Calculated properties

Task: estimate the DFT-PBEsol result for Bi substituting for Ti (site 2 of 2) in HfWTi2O8 in Cmm2 (1 in 4) (remark: doubtful).
Answer: near-Fermi-level density of states (DOS, window half-width ≈ 0.4 eV) 0.365 states/eV per atom

Task: estimate the PET-OMat-S (machine-learned potential) result for the (11-20) surface plane of YAl2Ge2 in P-3m1, no. 164 (film thickness 4.2 Å).
Answer: surface energy 0.84 J/m^2

Task: estimate the DFT (LDA) result for CdInGaS4 in Ama2, no. 40 (remark: doubtful: it includes the strain energy of another functional's geometry).
Answer: E_mix (ref. CdIn2S4 and CdGa2S4, both Ama2) -16.76 meV per atom

Q: What does DFT-PBE give for a (110) film of Hf2PtCu (slab thickness of about 9 Å)?
A: The a-axis length is 4.680 Å, the cell length b is 6.494 Å, the average distance from each atom to its closest neighbor is 2.736 Å and the thickness t measured between outermost atomic centres is 7.086 Å.

Q: What does DFT-PBEsol give for the (11-20) surface of InScZnO4 in R3m (6.8 Å film)?
A: The conduction band minimum below the vacuum level is 3.62 eV.

Task: estimate the DFT-PBE result for the (110) surface plane of CoAgCu2 in P4/mmm, no. 123 (film thickness 7.6 Å).
Answer: near-Fermi-level density of states (DOS, window half-width ≈ 0.2 eV) 0.700 states/eV per atom, spin polarization around the Fermi energy -58.24 % and maximum spin magnetic moment on a single atom 1.743 μ_B

Task: estimate the DFT-PBE result for a v_Ge^0 center (site 2 of 2) in Ge3N4 in P31c, no. 159 (28-atom supercell, N-rich conditions).
Answer: formation enthalpy 8.92 eV

Task: estimate the DFT-PBEsol result for the (010) surface plane of Ca3Au in Pnma, no. 62 (film thickness 14.6 Å).
Answer: surface energy 0.56 J/m^2